Calculated properties

r²SCAN+rVV10 run on F-terminated Si(100)-(2×1) (one F per dimer atom), etch step F2(g) → F (on a further Si and a further Si) + F (on the site's neighbour Si), with the surface's Si-Si parted (the first reaction of F2 near the Si-Si dimer bond of (*O)2(*SiF)SiF; O inserted in two of its back bonds), 1.18 nm² surface cell (remark: its k-points omit Γ, so the gap may be too wide) finished: HOMO level of the slab before the etch step (E_vac = 0) = -6.79 eV, position of the slab's lowest empty level prior to reaction, with the vacuum level set to zero = -5.24 eV
r²SCAN+rVV10 run on low-cristobalite SiO2(101) carrying 4.9 single silanol (≡Si–OH) sites per nm², etch step (*O)3SiF + HCl(g) + H2O(g) → (*O)2SiClF + *OH + H2O(g) (HCl breaking the Si-O back bond, with H2O as the proton's relay), 1.63 nm² surface cell finished: HOMO level of the slab before the etch step (E_vac = 0) = -8.21 eV, position of the slab's lowest empty level prior to reaction, with the vacuum level set to zero = -1.53 eV, position of the slab's highest occupied electronic level after the step and loss of any gaseous product (vacuum level set to zero) = -7.88 eV, lowest unoccupied energy level of the slab relative to vacuum after the reaction step and removal of any gaseous product = -1.43 eV